DFT results

La2Au3Sn5 (Cmc21) / r2SCAN / shear modulus: 23 GPa / elastic modulus (E): 62 GPa
AlInSiO5 (Pnma) / r2SCAN / shear modulus: 58 GPa / elastic modulus (E): 150 GPa
fluorite-type In2Pt / r2SCAN / shear modulus: 32 GPa / elastic modulus (E): 88 GPa
Ba4Y2Cu5FeO14 (Cmmm) / r2SCAN / shear modulus: 65 GPa / elastic modulus (E): 165 GPa
RuOs2Te6 (Pbca) / r²SCAN+rVV10 / shear modulus: 96 GPa / elastic modulus (E): 234 GPa
strontium sulfate (SrSO4) (I41/a) / r2SCAN / shear modulus: 31 GPa / elastic modulus (E): 82 GPa; vs observed: SrSO4 (celestite, Pnma): shear modulus = 21.4 GPa (isotropic polycrystal average)
Ni2Ge2P (P21/m) / PBEsol / shear modulus: 60 GPa / elastic modulus (E): 157 GPa
TlLaSe2 (P63/mmc) / r2SCAN / shear modulus: 18 GPa / elastic modulus (E): 47 GPa
Ti4Sc5N7 (C2/m) / r2SCAN / shear modulus: 142 GPa / elastic modulus (E): 342 GPa
MgCaB4C4 (P4/nbm) / r²SCAN+rVV10 / shear modulus: 79 GPa / elastic modulus (E): 201 GPa
RuIr3O8 (Immm) / r2SCAN / shear modulus: 108 GPa / elastic modulus (E): 287 GPa
bismuth(III) selenide (Bi2Se3) (P21/m) / r²SCAN+rVV10 / shear modulus: 12 GPa / elastic modulus (E): 31 GPa; vs observed: Bi2Se3 (R-3m): Young's modulus = 70 GPa (360 nm film on c-plane sapphire, nanoindentation)
CuLa4Li3O4Te4 (P-42m) / r2SCAN / shear modulus: 36 GPa / elastic modulus (E): 90 GPa
Co14Fe6CsAs6 (P-3m1) / r2SCAN / shear modulus: 49 GPa / elastic modulus (E): 130 GPa
Cs2LiY3Se6 (P321) / r²SCAN+rVV10 / shear modulus: 18 GPa / elastic modulus (E): 44 GPa
W17Re12 (I-43m) / r2SCAN / shear modulus: 91 GPa / elastic modulus (E): 251 GPa
Cs5Y4O8 (R-3m) / r²SCAN+rVV10 / shear modulus: 11 GPa / elastic modulus (E): 27 GPa
sodium hexafluoroscandate (Na3ScF6) (Ia-3) / r²SCAN+rVV10 / shear modulus: 23 GPa / elastic modulus (E): 60 GPa
Cu4La3Si4 (Immm) / r2SCAN / shear modulus: 47 GPa / elastic modulus (E): 117 GPa
WVTi2 (Fm-3m) / r²SCAN+rVV10 / shear modulus: 26 GPa / elastic modulus (E): 75 GPa
SnAlCsO4 (P21) / r2SCAN / shear modulus: 18 GPa / elastic modulus (E): 47 GPa
Rb7LiHf22Te48 (P1) / r²SCAN+rVV10 / shear modulus: 17 GPa / elastic modulus (E): 42 GPa
AlAuReSi (P4/nmm) / r2SCAN / shear modulus: 102 GPa / elastic modulus (E): 262 GPa
KScZr2O2N2 (R3m) / r2SCAN / shear modulus: 95 GPa / elastic modulus (E): 237 GPa
HfLuN2 (Fd-3m) / r2SCAN / shear modulus: 179 GPa / elastic modulus (E): 430 GPa
Al2LiNaTe4 (I-4) / r²SCAN+rVV10 / shear modulus: 9 GPa / elastic modulus (E): 25 GPa
Sc16Sb15Te (Im-3m) / r²SCAN+rVV10 / shear modulus: 43 GPa / elastic modulus (E): 108 GPa
Al6ZnCu2Ti3 (P4/mmm) / r²SCAN+rVV10 / shear modulus: 88 GPa / elastic modulus (E): 214 GPa
SnNi2Dy2 (Immm) / r2SCAN / shear modulus: 33 GPa / elastic modulus (E): 89 GPa
Pd5La (P6/mmm) / PBEsol / shear modulus: 55 GPa / elastic modulus (E): 147 GPa
AgInSnSe2S2 (Imma) / r2SCAN / shear modulus: 22 GPa / elastic modulus (E): 59 GPa
RhInO4 (P21/c) / r2SCAN / shear modulus: 79 GPa / elastic modulus (E): 207 GPa